Relaxed structures from a DFT study of randomly placed Ar atoms on Cu sites in Cu (Fm-3m); 2.9 per 100 lattice sites

They can include metastable forms, forms that only their symmetry keeps from distorting, and reference structures, such as a clean host or a free molecule. Many lattices were held, and may come from another functional. Learned potentials proposed many of the starting structures, and made any amorphous part.

A periodic cell (6 Ar and 202 Cu atoms), relaxed in PBEsol with the lattice free:
208
Lattice="3.6228 -9.0577 9.0214 3.6437 -7.2209 -10.8089 12.5864 5.3716 -0.0258" pbc="T T T"
Cu 10.939 -5.406 -9.018
Cu 9.074 -3.585 -8.988
Cu 12.588 -3.482 -8.981
Cu 14.402 -1.739 -8.957
Cu 5.241 -7.076 -8.915
Cu 7.246 -5.396 -8.947
Cu 16.178 -3.515 -8.715
Cu 9.112 -9.105 -7.176
Cu 7.276 -7.231 -7.204
Cu 9.092 -5.454 -7.229
Cu 5.487 -5.404 -7.212
Cu 7.309 -3.616 -7.246
Cu 10.848 -3.619 -7.207
Cu 12.609 -1.76 -7.182
Cu 14.403 0.044 -7.159
Cu 5.418 -9.048 -7.094
Cu 10.883 -7.293 -7.148
Cu 3.581 -7.15 -7.079
Cu 12.537 -5.452 -7.077
Cu 16.303 -5.503 -7.057
Cu 14.342 -3.514 -7.041
Cu 3.738 -5.415 -5.474
Cu 9.063 -3.656 -5.455
Cu 5.586 -3.626 -5.532
Cu 7.308 -1.839 -5.507
Cu 12.555 0.024 -5.458
Cu 5.494 -10.87 -5.366
Cu 9.073 -10.889 -5.41
Cu 7.286 -9.088 -5.445
Cu 10.877 -9.103 -5.375
Cu 5.495 -7.256 -5.423
Cu 9.068 -7.303 -5.43
Cu 12.635 -7.284 -5.358
Cu 16.209 -7.272 -5.376
Cu 7.306 -5.471 -5.44
Cu 10.802 -5.478 -5.38
Cu 14.405 -5.463 -5.388
Cu 16.2 -3.665 -5.397
Cu 12.587 -3.635 -5.369
Cu 10.825 -1.824 -5.44
Cu 14.393 -1.769 -5.338
Cu 3.984 -3.609 -3.868
Cu 7.322 -0.096 -3.765
Cu 12.356 1.937 -3.816
Cu 5.54 -5.523 -3.654
Cu 7.292 -3.685 -3.68
Cu 9.058 -1.875 -3.684
Cu 5.567 -1.829 -3.725
Cu 10.815 -0.035 -3.674
Cu 9.062 -12.647 -3.601
Cu 7.284 -10.875 -3.6
Cu 10.842 -10.859 -3.588
Cu 14.479 -10.872 -3.573
Cu 5.501 -9.101 -3.631
Cu 9.068 -9.1 -3.617
Cu 12.655 -9.079 -3.577
Cu 16.203 -8.998 -3.578
Cu 3.739 -7.332 -3.629
Cu 7.303 -7.326 -3.648
Cu 10.845 -7.294 -3.606
Cu 14.416 -7.243 -3.582
Cu 18.007 -7.223 -3.606
Cu 9.041 -5.511 -3.636
Cu 12.617 -5.463 -3.603
Cu 16.219 -5.447 -3.617
Cu 10.794 -3.705 -3.638
Cu 14.408 -3.636 -3.616
Cu 12.551 -1.882 -3.622
Ar 14.62 0.345 -3.281
Cu 5.556 -0.166 -1.983
Cu 5.634 -3.783 -1.855
Cu 10.75 -1.994 -1.855
Cu 7.325 -1.882 -1.906
Cu 9.121 -0.127 -1.872
Cu 10.868 -12.681 -1.774
Cu 7.217 -12.579 -1.762
Cu 9.082 -10.886 -1.783
Cu 12.666 -10.854 -1.783
Cu 5.444 -10.822 -1.784
Cu 16.277 -10.793 -1.775
Cu 19.74 -10.666 -1.78
Cu 7.309 -9.123 -1.806
Cu 10.86 -9.085 -1.802
Cu 14.448 -9.036 -1.785
Cu 17.987 -8.95 -1.765
Cu 5.574 -7.391 -1.834
Cu 9.08 -7.319 -1.825
Cu 12.632 -7.263 -1.807
Cu 16.211 -7.204 -1.794
Cu 3.924 -5.692 -1.753
Cu 7.32 -5.574 -1.847
Cu 10.827 -5.489 -1.826
Cu 14.415 -5.435 -1.819
Cu 9.014 -3.737 -1.843
Cu 12.594 -3.674 -1.828
Cu 16.244 -3.668 -1.822
Cu 14.413 -1.961 -1.767
Cu 12.38 -0.227 -1.759
Cu 10.838 1.795 -1.809
Cu 13.542 1.891 -1.758
Cu 8.952 -14.319 -1.749
Cu 14.512 -12.551 -1.702
Ar 3.204 -2.392 -1.677
Ar 3.561 -0.017 -0.348
Cu 5.79 -2.008 -0.06
Cu 9.076 -12.633 0.047
Cu 10.881 -10.867 0.004
Cu 7.268 -10.844 0.034
Cu 14.45 -10.79 0.03
Cu 5.467 -9.051 0.006
Cu 9.09 -9.094 0
Cu 12.638 -9.049 -0.013
Cu 16.235 -9.006 0.023
Cu 7.33 -7.35 0.002
Cu 3.65 -7.279 0.031
Cu 10.841 -7.278 -0.021
Cu 14.419 -7.225 -0.016
Cu 18.018 -7.206 0.028
Cu 5.628 -5.628 0.018
Cu 9.067 -5.536 -0.013
Cu 12.601 -5.446 -0.033
Cu 16.218 -5.432 -0.013
Cu 3.893 -4.079 0.024
Cu 7.321 -3.816 -0.004
Cu 10.783 -3.695 -0.018
Cu 14.404 -3.678 -0.007
Cu 8.954 -1.953 -0.007
Cu 12.575 -1.912 -0.011
Cu 10.653 -0.247 -0.024
Cu 14.412 -0.107 -0.03
Cu 9.069 1.8 -0.015
Cu 10.836 3.754 -0.032
Cu 7.195 -14.34 0.084
Cu 0.953 -1.855 0.068
Cu 7.269 -0.1 0.053
Cu 12.434 1.399 0.142
Cu 5.443 1.905 0.136
Ar 3.445 -1.949 1.459
Cu 12.604 -7.243 1.743
Cu 14.381 -5.424 1.746
Cu 9.084 -10.851 1.804
Cu 12.691 -10.862 1.779
Cu 5.447 -10.785 1.793
Cu 7.281 -9.068 1.814
Cu 10.871 -9.068 1.788
Cu 14.422 -9.037 1.765
Cu 5.463 -7.287 1.813
Cu 9.089 -7.302 1.814
Cu 16.216 -7.223 1.777
Cu 7.322 -5.551 1.83
Cu 10.821 -5.469 1.778
Cu 1.636 -3.767 1.849
Cu 5.573 -3.8 1.83
Cu 9.024 -3.711 1.813
Cu 12.574 -3.648 1.772
Cu 16.222 -3.646 1.765
Cu 10.748 -1.903 1.811
Cu 14.423 -1.907 1.769
Cu 8.919 -0.152 1.844
Cu 7.27 -12.611 1.853
Cu 3.621 -5.509 1.869
Cu 7.233 -1.936 1.876
Cu 12.613 -0.288 1.862
Cu 5.59 0.013 1.868
Ar 10.785 1.797 1.916
Cu 5.417 -12.517 3.542
Cu 12.672 -9.064 3.539
Cu 14.375 -7.229 3.454
Cu 12.587 -5.427 3.535
Cu 16.142 -5.385 3.492
Cu 14.357 -3.607 3.536
Cu 7.247 -10.812 3.62
Cu 9.075 -9.072 3.592
Cu 5.432 -9.006 3.582
Cu 7.237 -7.264 3.579
Cu 10.864 -7.256 3.599
Cu 3.614 -7.223 3.587
Cu 5.444 -5.477 3.607
Cu 9.061 -5.475 3.607
Cu 7.255 -3.692 3.63
Cu 10.801 -3.641 3.582
Cu 9.008 -1.89 3.644
Cu 12.567 -1.887 3.637
Cu 14.389 -0.087 3.606
Cu 3.631 -3.719 3.65
Cu 10.768 -0.161 3.718
Cu 5.239 -10.715 5.294
Cu 8.973 -7.274 5.31
Cu 12.764 -7.259 5.289
Cu 10.854 -5.36 5.323
Cu 14.297 -5.346 5.29
Cu 16.099 -3.539 5.281
Cu 7.218 -9.033 5.37
Cu 5.418 -7.21 5.374
Cu 3.617 -5.45 5.413
Cu 7.238 -5.42 5.37
Cu 9.031 -3.656 5.425
Cu 12.581 -3.598 5.409
Cu 14.358 -1.787 5.377
Cu 10.785 -1.875 5.466
Cu 15.949 -5.211 7.023
Cu 5.146 -8.884 7.102
Cu 7.238 -7.11 7.087
Ar 10.86 -7.225 7.156
Cu 3.548 -7.097 7.224
Cu 8.962 -5.351 7.228
Cu 12.767 -5.33 7.229
Cu 14.346 -3.445 7.186

A periodic cell (6 Ar and 202 Cu atoms), relaxed in PBEsol with the lattice free:
208
Lattice="3.0837 -7.6552 -11.2611 -10.6013 3.2731 -7.5883 7.0435 11.0246 -3.1533" pbc="T T T"
Cu -3.736 1.266 -20.249
Cu -2.034 3.155 -20.137
Cu -0.253 5.009 -20.035
Cu -7.278 -4.253 -18.702
Cu -5.551 -2.399 -18.626
Cu -3.801 -0.557 -18.513
Cu -3.889 3.041 -18.48
Cu -2.076 1.299 -18.366
Cu -2.138 4.912 -18.383
Cu -0.273 3.207 -18.256
Cu -0.379 6.774 -18.278
Cu 1.481 5.066 -18.175
Cu -7.402 -2.477 -16.926
Cu -5.554 -4.195 -16.834
Cu -3.814 -2.366 -16.756
Cu -5.67 -0.639 -16.837
Cu -3.94 1.217 -16.732
Cu -4.028 4.829 -16.743
Cu -2.289 6.679 -16.652
Cu -2.103 -0.517 -16.646
Cu -2.172 3.087 -16.635
Cu 1.573 -0.358 -16.472
Cu -0.301 1.373 -16.537
Cu -0.402 4.95 -16.536
Cu -0.519 8.543 -16.486
Cu 3.32 1.486 -16.367
Cu 1.465 3.242 -16.428
Cu 1.345 6.824 -16.409
Cu 5.049 3.35 -16.276
Cu 3.194 5.102 -16.33
Cu -7.544 -0.708 -15.155
Cu -5.818 1.146 -15.079
Cu -3.823 -4.134 -14.975
Cu -5.686 -2.421 -15.042
Cu -3.964 -0.592 -14.964
Cu -4.079 3.009 -15.014
Cu -4.192 6.615 -15.003
Cu -1.983 -5.861 -14.913
Cu -2.104 -2.304 -14.882
Cu -2.203 1.255 -14.906
Cu -2.319 4.845 -14.897
Cu -2.519 8.456 -14.936
Cu -0.27 -4.025 -14.819
Cu -0.329 -0.48 -14.837
Cu -0.43 3.146 -14.787
Cu -0.582 6.647 -14.818
Cu 1.514 -2.187 -14.73
Cu 1.446 1.402 -14.72
Cu 3.298 -0.315 -14.61
Cu 3.189 3.278 -14.607
Cu 1.303 5.044 -14.623
Cu 3.041 6.888 -14.551
Cu 1.209 8.565 -14.626
Cu 5.047 1.541 -14.521
Cu 4.921 5.137 -14.507
Cu 6.779 3.401 -14.435
Cu -7.687 1.074 -13.421
Cu -5.824 -0.633 -13.281
Cu -4.112 1.208 -13.255
Cu -5.97 2.959 -13.339
Cu -4.274 4.811 -13.299
Cu -0.853 8.455 -13.336
Cu -3.974 -2.344 -13.154
Cu -2.375 3.016 -13.193
Cu -2.514 6.607 -13.182
Cu -2.123 -4.075 -13.102
Cu -2.233 -0.538 -13.137
Cu -0.427 1.269 -13.126
Cu -4.229 8.424 -13.107
Cu -2.549 10.336 -13.145
Cu -0.288 -5.825 -13.027
Cu 1.486 -3.974 -12.965
Cu -0.373 -2.243 -13.036
Cu 1.411 -0.419 -12.97
Cu 1.335 3.184 -12.986
Cu -0.637 4.88 -12.99
Cu 3.255 -2.12 -12.861
Cu 3.172 1.447 -12.866
Cu 3.079 5.072 -12.852
Cu 5.02 -0.275 -12.762
Cu 4.924 3.316 -12.776
Cu 4.802 6.911 -12.752
Cu 6.756 1.593 -12.663
Cu 6.661 5.18 -12.669
Cu 2.917 8.548 -12.727
Cu 8.504 3.446 -12.567
Cu 0.745 10.012 -12.56
Cu -3.173 12.627 -12.359
Cu -7.664 -0.651 -11.581
Cu -6.134 1.267 -11.593
Cu -7.865 2.958 -11.587
Cu -2.246 1.283 -11.472
Cu -4.311 2.995 -11.507
Cu -6.052 4.796 -11.497
Cu -2.698 4.779 -11.538
Cu -0.539 2.983 -11.432
Cu -4.333 6.62 -11.388
Ar 0.34 7.19 -11.427
Cu -0.369 -4.05 -11.282
Cu -2.244 -2.29 -11.312
Cu -0.48 -0.466 -11.291
Cu 1.484 -5.792 -11.203
Cu 1.377 -2.203 -11.195
Cu 1.311 1.364 -11.211
Cu 1.348 4.848 -11.181
Cu 3.219 -3.944 -11.121
Cu 3.128 -0.358 -11.1
Cu 3.093 3.215 -11.11
Cu 4.969 -2.096 -11.011
Cu 4.889 1.498 -11.01
Cu 4.793 5.099 -11.005
Cu 3.024 6.81 -10.972
Ar -1.766 8.96 -10.96
Cu 6.621 3.371 -10.919
Cu 6.529 6.955 -10.886
Cu 4.668 8.63 -10.936
Cu 8.374 5.22 -10.792
Cu -6.649 7.143 -10.75
Cu -4.924 8.993 -10.666
Cu -3.288 10.968 -10.526
Cu -1.448 12.69 -10.502
Ar -4.257 0.101 -10.428
Cu 2.15 9.22 -10.421
Cu 0.321 10.949 -10.344
Cu -0.807 4.859 -10.199
Cu -6.201 3.049 -9.819
Cu -2.568 3.04 -9.769
Cu -7.783 1.045 -9.677
Cu -4.346 4.756 -9.581
Cu -0.475 -2.298 -9.507
Cu -0.571 1.367 -9.543
Cu 1.357 -4.019 -9.428
Cu -2.128 -0.528 -9.416
Cu 1.237 -0.428 -9.434
Cu 3.017 1.445 -9.358
Cu 1.209 3.211 -9.41
Cu 3.087 -2.168 -9.336
Cu 4.818 -0.317 -9.252
Cu 2.986 5.047 -9.265
Ar -1.918 6.778 -9.295
Cu 4.754 3.301 -9.25
Cu 6.467 5.159 -9.164
Cu -8.511 3.45 -9.14
Cu 4.675 6.884 -9.134
Cu -6.718 5.335 -9.028
Cu 8.233 7.005 -9.021
Cu -4.967 7.185 -8.93
Cu -3.353 9.158 -8.675
Cu -1.496 10.94 -8.657
Cu 2.249 7.428 -8.603
Cu 0.434 9.208 -8.556
Cu 2.106 11.001 -8.551
Cu 0.263 12.774 -8.637
Cu 0.73 5.536 -8.535
Cu 3.936 9.169 -8.456
Cu -0.889 3.578 -8.253
Ar -4.831 1.692 -8.154
Cu 1.179 1.391 -7.765
Cu 1.211 -2.237 -7.663
Cu -0.578 -0.474 -7.641
Cu 2.94 -0.362 -7.575
Cu -1.927 1.653 -7.556
Cu 4.683 1.48 -7.513
Cu 2.949 3.247 -7.521
Cu 4.673 5.104 -7.391
Cu -6.811 3.556 -7.286
Cu -3.117 3.854 -7.276
Cu 6.359 6.962 -7.309
Cu -5.026 5.381 -7.216
Cu -3.086 -0.241 -7.025
Cu -3.303 7.259 -6.986
Cu -1.497 9.092 -6.952
Cu -1.275 5.539 -6.871
Cu 0.412 7.374 -6.867
Cu 0.784 3.939 -6.769
Cu 2.37 5.692 -6.754
Cu 2.119 9.194 -6.751
Cu 0.244 10.975 -6.842
Cu 4.005 7.477 -6.693
Cu 3.812 11.063 -6.714
Cu 5.704 9.304 -6.63
Cu -0.649 -2.294 -5.915
Cu 1.134 -0.514 -5.867
Cu 2.892 1.46 -5.772
Cu 4.609 3.318 -5.659
Ar 0.136 1.918 -5.488
Cu -5.029 3.584 -5.457
Cu -3.214 1.83 -5.389
Cu -1.575 3.762 -5.266
Cu -3.331 5.44 -5.347
Cu -1.442 -0.033 -5.247
Cu 0.387 5.582 -5.056
Cu 2.336 3.869 -4.963
Cu 2.125 7.418 -4.985
Cu 4.02 5.696 -4.924
Cu 3.838 9.267 -4.936
Cu 5.551 11.113 -4.869
Cu 5.716 7.52 -4.849
Cu 1.087 -2.194 -4.062
Cu 0.36 0.106 -3.373
Cu -1.554 1.898 -3.409
Cu 2.178 2.012 -3.278
Cu 0.293 3.781 -3.346
Cu 2.087 5.612 -3.242
Cu 3.826 7.467 -3.159
Cu 5.525 9.344 -3.086
Cu 0.259 1.936 -1.648
Cu 2.019 3.788 -1.528

A periodic cell (6 Ar and 202 Cu atoms), relaxed in PBEsol with the lattice free:
208
Lattice="0.0505 7.1568 10.7544 -0.0712 -10.7121 7.1543 14.6914 0.0948 0.0026" pbc="T T T"
Cu 14.664 -1.712 1.468
Cu 1.738 0.455 1.56
Cu 12.827 0.189 1.668
Cu 7.324 -1.713 1.787
Cu 10.956 -1.73 1.757
Cu 9.147 0.025 1.792
Cu 5.591 0.099 1.785
Ar 3.315 -1.631 2.081
Cu 0.008 0.637 3.325
Cu 14.632 -3.925 3.42
Cu 2.016 -5.231 3.548
Cu 7.357 -3.491 3.571
Cu 10.868 -3.505 3.582
Cu 9.165 -1.715 3.588
Cu 7.372 0.054 3.602
Cu 10.912 0.066 3.607
Cu 9.14 1.823 3.615
Cu 12.638 1.831 3.637
Cu 2.016 1.897 3.636
Cu 5.645 1.859 3.616
Cu 12.58 -5.188 3.685
Cu 3.876 -3.607 3.685
Cu 5.63 -1.699 3.656
Ar 13.169 -1.658 3.726
Ar 1.248 -1.614 3.842
Cu 3.865 0.239 3.75
Cu 12.592 -7.112 5.326
Cu 5.548 -7.1 5.358
Cu 9.06 -7.118 5.361
Cu 2.019 -6.842 5.427
Cu 3.851 -5.301 5.419
Cu 7.341 -5.308 5.353
Cu 10.833 -5.321 5.389
Cu 5.611 -3.494 5.411
Cu 9.109 -3.507 5.373
Cu 3.843 -1.706 5.444
Cu 7.392 -1.704 5.413
Cu 5.609 0.092 5.437
Cu 9.167 0.066 5.413
Cu 7.388 1.848 5.423
Cu 10.961 1.827 5.441
Cu 5.595 3.631 5.42
Cu 9.169 3.604 5.418
Cu 12.809 3.588 5.42
Cu 2.1 -3.602 5.503
Cu 10.892 -1.718 5.466
Cu 12.82 0.146 5.545
Cu 1.987 0.195 5.511
Cu 0.014 1.75 5.498
Cu 3.774 1.922 5.476
Cu 1.855 3.522 5.51
Cu 12.631 -3.57 5.579
Cu 0.051 -4.835 5.674
Cu -0.006 -2.268 6.043
Cu 1.758 -8.799 6.838
Cu 14.641 -6.958 6.758
Cu 5.5 -8.885 7.146
Cu 12.627 -8.831 7.067
Cu 10.811 -7.128 7.147
Cu 9.06 -8.921 7.153
Cu 3.74 -7.102 7.17
Cu 7.304 -7.124 7.161
Cu 12.66 -5.421 7.166
Cu 5.602 -5.317 7.164
Cu 9.064 -5.331 7.163
Cu 3.826 -3.515 7.208
Cu 7.358 -3.511 7.191
Cu 10.816 -3.541 7.182
Cu 2.027 -1.698 7.173
Cu 5.618 -1.704 7.212
Cu 9.124 -1.71 7.222
Cu 0.038 -0.052 7.186
Cu 3.803 0.082 7.187
Cu 7.387 0.089 7.206
Cu 10.973 0.065 7.223
Cu 9.188 1.847 7.217
Cu 5.594 1.88 7.208
Cu 12.844 1.866 7.235
Cu 7.39 3.632 7.205
Cu 11 3.611 7.195
Cu 3.735 3.662 7.208
Cu 14.686 3.687 7.19
Cu 1.897 -5.31 7.326
Cu 12.715 -1.738 7.296
Cu 1.876 1.832 7.273
Cu 14.605 -3.726 7.752
Cu 14.516 -8.553 8.609
Cu 1.869 -7.321 8.792
Cu 14.462 -5.818 8.847
Cu 3.731 -8.886 8.947
Cu 10.833 -8.934 8.943
Cu 12.534 -7.193 8.947
Cu 3.827 -5.317 8.909
Cu 12.505 -3.647 8.897
Cu 2.029 -3.381 8.907
Cu 1.957 0.004 8.907
Cu 3.776 1.855 8.912
Cu 14.695 1.874 8.909
Cu 1.873 3.662 8.903
Cu 12.84 3.667 8.939
Cu 14.671 5.477 8.918
Cu 7.31 -8.886 8.956
Cu 5.539 -7.105 8.958
Cu 9.068 -7.135 8.963
Cu 10.811 -5.38 8.956
Cu 7.33 -5.321 8.98
Cu 5.586 -3.516 8.978
Cu 9.11 -3.528 8.99
Cu 0.068 -1.763 8.971
Cu 3.829 -1.697 8.96
Cu 7.374 -1.713 8.997
Cu 10.897 -1.721 8.985
Cu 5.606 0.096 8.963
Cu 9.164 0.085 8.994
Cu 12.856 0.052 8.973
Cu 11.017 1.845 8.982
Cu 7.389 1.881 8.994
Cu 9.206 3.633 8.988
Cu 5.566 3.669 8.971
Cu 7.396 5.423 8.964
Cu 10.998 5.395 8.967
Cu 3.724 5.456 8.95
Cu 14.399 -3.752 10.249
Cu 1.922 1.835 10.537
Cu 12.751 -1.838 10.57
Cu 0.153 -0.008 10.583
Cu 3.729 3.624 10.646
Cu 14.688 3.668 10.614
Cu 1.837 5.428 10.594
Cu 12.691 -5.454 10.712
Ar 1.719 -5.327 10.695
Cu 2.003 -1.711 10.732
Cu 5.612 -1.689 10.748
Cu 3.822 0.1 10.686
Cu 11.011 0.058 10.745
Cu 12.859 1.843 10.651
Cu 5.584 1.896 10.737
Cu 9.197 5.417 10.748
Cu 12.803 5.424 10.738
Cu 5.562 5.456 10.721
Cu 7.392 7.193 10.745
Cu 11.002 7.187 10.743
Cu 14.492 -7.331 10.786
Cu 3.788 -7.139 10.754
Cu 7.316 -7.089 10.773
Cu 10.832 -7.128 10.776
Cu 5.524 -5.308 10.766
Cu 9.089 -5.328 10.771
Cu 10.893 -3.572 10.759
Cu 7.336 -3.52 10.773
Cu 3.836 -3.447 10.75
Cu 9.149 -1.723 10.769
Cu 7.38 0.094 10.765
Cu 9.209 1.867 10.765
Cu 11.029 3.626 10.753
Cu 7.39 3.67 10.753
Cu 0.035 -2.428 11.98
Cu 2.088 0.271 12.337
Cu 0.109 1.796 12.275
Cu 1.809 3.451 12.334
Cu 12.858 3.535 12.439
Cu 10.907 -5.36 12.534
Cu 14.496 -5.319 12.542
Cu 9.109 -3.552 12.54
Cu 12.704 -3.591 12.467
Cu 10.922 -1.787 12.509
Cu 3.809 -1.671 12.506
Cu 7.353 -1.726 12.543
Cu 5.581 0.098 12.519
Cu 9.198 0.058 12.52
Cu 3.824 1.949 12.498
Cu 7.41 1.861 12.519
Cu 10.996 1.858 12.531
Cu 5.633 3.653 12.522
Cu 9.192 3.668 12.532
Cu 3.777 -5.325 12.616
Cu 7.311 -5.313 12.557
Cu 2.073 -3.517 12.599
Cu 5.536 -3.513 12.559
Ar 13.436 -0.218 12.833
Ar 1.289 -1.343 14.048
Cu 1.793 -5.294 14.283
Cu 9.114 -5.327 14.335
Cu 12.711 -5.317 14.321
Cu 10.886 -3.587 14.307
Cu 14.531 -3.592 14.258
Cu 7.327 -3.519 14.328
Cu 9.14 -1.755 14.305
Cu 5.543 -1.71 14.312
Cu 7.377 0.048 14.304
Cu 10.886 0.042 14.338
Cu 3.844 0.162 14.296
Cu 9.158 1.847 14.307
Cu 5.668 1.862 14.31
Cu 5.536 -5.298 14.364
Cu 3.738 -3.502 14.356
Cu 12.605 -1.92 14.416
Cu 14.684 0.735 14.931
Cu 1.778 -3.534 16.03
Cu 3.744 -1.64 16.041
Cu 12.734 -3.571 16.131
Cu 5.514 -3.491 16.108
Cu 9.121 -3.539 16.112
Cu 10.869 -1.764 16.116
Cu 14.443 -1.756 16.104
Cu 7.344 -1.743 16.102
Cu 3.644 -3.38 17.772
Cu 14.622 -3.418 17.832
